DFT results

- hawleyite (cadmium(II) sulfide), neutral S vacancy, S-rich environment, 32 atoms per supercell: AM05 formation energy 3.15 eV
- C11b molybdenum disilicide, neutral Si vacancy, Mo-rich environment, 27 atoms per supercell: MACE-MPA-0 (machine-learned potential) formation energy 1.42 eV
- strontium iodide [Fm$\bar{3}$m], neutral Sr vacancy, Sr-rich environment, 24 atoms per supercell: PET-MAD-S 1.6 (machine-learned potential) formation energy 6.99 eV
- La$_{2}$PtZnGe$_{2}$ [P$\bar{6}$m2], neutral La vacancy, relative to the pure elements, supercell of 24 atoms: AM05 (remark: doubtful: it includes the strain energy of another functional's geometry) formation energy 4.35 eV
- CdZnSSe [P3m1], neutral S antisite on the Se site, +1% biaxial epitaxial strain on (0001) (ordered-phase indexing), 36-atom simulation cell, elemental phases as reference: rVV10 (remark: doubtful: it includes the strain energy of another functional's geometry) formation energy -0.30 eV
- IrPdGe [P4/nmm], neutral Pd antisite on the Ir site, relative to the pure elements, supercell of 24 atoms: r²SCAN (remark: doubtful: it includes the strain energy of another functional's geometry) formation energy -0.77 eV
- PtCuNi [F-43m], neutral Pt vacancy, 24-atom cell, from the pure elements: GGA-PBEsol formation energy -0.30 eV
- CdZn$_{5}$O$_{6}$ [P3m1], neutral Li interstitial, relative to the pure elements, supercell of 36 atoms: PBEsol+D3(BJ) (remark: doubtful: it includes the strain energy of another functional's geometry) formation energy -1.84 eV
- aluminum monoxycarbide [P$\bar{6}$m2], neutral O vacancy, relative to the pure elements, supercell of 32 atoms: r²SCAN+rVV10 (remark: doubtful: it includes the strain energy of another functional's geometry) formation energy 6.02 eV
- NbWAl$_{6}$ [P4/mmm], neutral Nb antisite on the Al site (next to 8 Al, 2 Nb and 2 W), relative to the pure elements, supercell of 32 atoms: r²SCAN formation energy 1.10 eV
- ScAlN$_{2}$ [Pna2$_{1}$], neutral Al vacancy, relative to the pure elements, supercell of 32 atoms: r²SCAN+rVV10 (remark: doubtful: it includes the strain energy of another functional's geometry) formation energy 9.64 eV
- LaY$_{3}$N$_{4}$ [Cmmm], neutral interstitial Y, relative to the pure elements, supercell of 32 atoms: PET-OMat-S+D3(BJ) (machine-learned potential) formation energy 5.10 eV
- GeSi$_{7}$ [Amm2], neutral H interstitial, Si-rich environment, 32 atoms per supercell: GGA-PBEsol formation energy 1.32 eV
- CoNiSi$_{4}$ [P4/mmm], neutral Si vacancy, relative to the pure elements, supercell of 24 atoms: GGA-PBE (remark: doubtful: it includes the strain energy of another functional's geometry) formation energy 1.96 eV
- CdZn3O4 [P3m1], neutral O vacancy (site 1 of 4), 32-atom cell, from the pure elements: GGA-PBEsol formation energy 4.29 eV
- Si$_{4}$CGe$_{3}$ [Amm2], neutral C vacancy, relative to the pure elements, supercell of 32 atoms: GGA-PBE formation energy 0.39 eV